formula, symmetry, functional, energy relative to the composition-weighted average of K2AgSb and Cs2AgSb in their Cmcm forms [meV/atom]
cesium potassium silver antimonide CsKAgSb, Ama2, LAK, 24.37